DFT results

According to DFT (PBEsol), CuO2Y (No. 12) has an elastic constant C44 of 13.40 GPa, a maximum zone-centre vibrational frequency of the computational cell of 674.4 cm^-1 and a νH of 0.374.
At the r2SCAN meta-GGA level, Al4ScTi2 (No. 139) shows a bulk resistivity at room temperature of 29 μΩ cm.
According to HSE06 hybrid DFT, CuHf4Ni (No. 123) has a ΔHf of -0.2 eV atom⁻¹.
According to r2SCAN meta-GGA, ordered Cs0.5Rb1.5Se (No. 115) has a wavenumber of the lowest-lying optical phonon at the Brillouin zone centre (negative if imaginary) of 44.68 cm^-1, a mean κ_lat (T = 300 K) of 1.135 W/m-K, a 300 K lattice thermal conductivity (LTC) transverse to the c axis of 1.186 W/m-K, a lattice thermal conductivity in the c direction at 300 K of 1.031 W/m-K and a mean κ_lat of the monoisotopic crystal at T = 300 K of 1.137 W/m-K.
According to r2SCAN meta-GGA, AlHfY (No. 129) has a bulk resistivity at room temperature of 77 μΩ cm.
According to DFT (PBEsol), LiSnP (P63mc) (on the lattice of LiZnP) (remark: doubtful) has a mean density of states in a window of roughly ±0.2 eV centred on EF of 0.336 states/eV per atom.
According to DFT (PBEsol), CSi3 (Pmmn) has a cell volume per atom of 15 Å3/atom.
According to r²SCAN+D4, AlAs4Ga2In (No. 38) has a cell volume per atom of 24 Å3/atom.
According to MACE-MPA-0 (machine-learned potential), Al2In2PAsSb2 (Cm) has a ΔHf of -0.2 eV atom⁻¹.
At the r²SCAN+D3(BJ)-ATM level, FrInO2 (I-42d) (-1% uniaxial strain along [100]) shows a theoretical Eg of 2.3 eV.
According to r2SCAN meta-GGA, Cd2Mn3SSe4 (No. 160) (remark: not the ground state) has a maximum atom-resolved spin moment of 4.535 μB.
According to r²SCAN+D3(BJ), InAlSb2 (P-4m2) (+2% biaxial strain in the (001) plane) has a theoretical lowest direct bandgap of 0.861 eV.
According to DFT (PBEsol), Al3PSb2 (No. 119) (biaxially strained by -1.5% in the (001) plane) has a total energy per atom referenced to zero strain of 3.515 meV/atom and a half-trace of the in-plane stress tensor (compression negative) of -1.464 GPa.
According to HISS+SOC, CdSe3TeZn3 (No. 25) has a wavenumber of the lowest-lying optical phonon at the Brillouin zone centre (negative if imaginary) of 49.61 cm^-1.
At the HSE06 hybrid DFT level, ordered Ge0.625Si0.375 (No. 160) (+1.2% axial strain in the [11-20] direction) shows a wavenumber of the lowest-lying optical phonon at the Brillouin zone centre (negative if imaginary) of 62.91 cm^-1.
At the DFT (PBEsol) level, Ba5SSeTe3 (No. 8) (+3.6% [001]/[010] shear strain) shows a total energy per atom referenced to zero strain of 4.420 meV/atom and a τ of 1.029 GPa.